Calculated properties

Compound  Symmetry  Case  Method  Remark  Formation energy [eV]
Gd2MoO6  C2/c  neutral Gd vacancy, site 4e at 0 0.63 0.25, Gd-rich  r2SCAN meta-GGA  -  11.12
Cu2SO4  Fddd  neutral O monovacancy, O-rich  r2SCAN+rVV10  -  2.69
AlV3O9  C2/c  neutral vanadium monovacancy, site 4e at 0 0.49 0.25, V-rich  r2SCAN meta-GGA  -  11.72
ordered ZnTe0.75Se0.25  P-43m  neutral Zn monovacancy, Zn-rich  r2SCAN+rVV10  -  2.62
SrRu2O8  R-3  neutral Ru monovacancy, Ru-rich  r2SCAN meta-GGA  -  4.39
La2Rh3Si5  Ibam  neutral La monovacancy, La-rich  r2SCAN meta-GGA  -  4.85
SrZnO2  Pnma  neutral Sr vacancy, Sr-rich  r2SCAN meta-GGA  -  8.02
Co8PdS8  Fm-3m  neutral S monovacancy, site 24e at 0.25 0 0, S-rich  r2SCAN meta-GGA  -  3.75
YMo6Te8  R-3  neutral Mo monovacancy, Mo-rich  r2SCAN+rVV10  -  1.89
Ag3In(PO4)2  C2/m  neutral Ag monovacancy, site 4i at 0.34 0 0.83, Ag-rich  r2SCAN meta-GGA  Another defect let the crystal relax to a form that is 3 meV per atom lower, so the crystal is unstable at 0 K  0.80
PrV2Al20  Fd-3m  neutral V vacancy, V-rich  r2SCAN meta-GGA  -  2.00
Ga2Ti7O6  C2/m  neutral Ga vacancy, Ga-rich  r2SCAN meta-GGA  -  2.77
perovskite KNiF3  -  neutral F monovacancy, F-rich  r2SCAN+U  -  6.00
Au4Al  P2_13  neutral Al monovacancy, Al-rich  r2SCAN meta-GGA  -  1.75
SiO2  I-42d  neutral O monovacancy, O-rich  r2SCAN meta-GGA  -  5.46
L10 MnPd  -  neutral Mn monovacancy, Mn-rich  r2SCAN meta-GGA  -  1.51